Computed values

When GaNb4C2P (P-6m2, no. 187) is calculated with LDA+SOC, the density of states within about 0.2 eV of the Fermi energy is 0.377 states/eV per atom.
When PtCo3Al4 (P4/mmm) is calculated with DFT-r2SCAN, the density of states within about 0.2 eV of the Fermi energy is 0.287 states/eV per atom.